Formula, Case, Functional, Ground-state Bader charge of O [e], Bader charge of O with the core hole (hole charge included) [e]
(0001)-oriented crystalline SiO2 (α-quartz) with 9.7 geminal surface hydroxyls per nm², "surface O atom (bonded to H and Si, and to Mo of the adsorbate; donating an H bond to O; 0.2 Å above the adsorbate-free surface's top heavy atom) beside intact adsorbed MoOCl4, adsorbate coverage of 0.70 per nm²", r2SCAN on r2SCAN+rVV10 geometries, -1.49, -0.91